When Ge3 Si3 Sn2 (space group Pm) (1 + 1 superlattice) is calculated with MACE-MPA-0 (machine-learned potential), the Debye temperature ΘD from the average sound velocity is 299.7 K.
When AlGaNP (space group Pc) (2 + 2 superlattice) is calculated with PET-MAD-S 1.6 (machine-learned potential), the Debye temperature ΘD from the average sound velocity is 544.8 K.
When Ge1 K2 Sb2 Sn1 (space group P3m1) (1 + 1 superlattice) is calculated with r2SCAN, the Debye temperature ΘD from the average sound velocity is 201.2 K.
We ran SevenNet-l3i5 (machine-learned potential) on Mg1 O6 Si2 Zn1 (space group Cm) (1 + 1 superlattice) and found that its Debye temperature ΘD from the average sound velocity is 536.5 K.
When In1 Nb6 Pt1 (space group Pm-3) (1 + 1 superlattice) is calculated with SevenNet-l3i5 (machine-learned potential), the Debye temperature ΘD from the average sound velocity is 276.3 K.
We ran LDA on CuAu-I-type Ga2SbAs (1 + 1 superlattice) (remark: doubtful: the k-mesh, or the interpolation on it, may be too coarse) and found that its Debye temperature ΘD from the average sound velocity is 279.0 K.
We ran PBEsol on Ge1 Te1 Th1 (space group I4/mmm) and found that its Debye temperature ΘD from the average sound velocity is 255.7 K.
When As1 Ba2 Bi1 Cd2 F2 (space group P4mm) (1 + 1 superlattice) is calculated with PET-MAD-S 1.6 (machine-learned potential), the Debye temperature ΘD from the average sound velocity is 204.7 K.
When Ba1 O6 Sn1 Sr1 Zr1 (space group Pmmm) (1 + 1 superlattice) is calculated with rigid-ion Morse (force field), the Debye temperature ΘD from the average sound velocity is 534.9 K.
When Al1 As3 Ga2 In1 Sb1 (space group P3m1) (3 + 3 superlattice) is calculated with SevenNet-0+D3(BJ) (machine-learned potential), the Debye temperature ΘD from the average sound velocity is 215.7 K.
When C2 Hf1 N2 Zr3 (space group Cmmm) (1 + 1 superlattice) is calculated with MACE-MPA-0 (machine-learned potential), the Debye temperature ΘD from the average sound velocity is 669.3 K.
When Co1 Ge2 Ni1 Si2 (space group R3m) (2 + 2 superlattice) is calculated with MACE-MPA-0 (machine-learned potential), the Debye temperature ΘD from the average sound velocity is 389.7 K.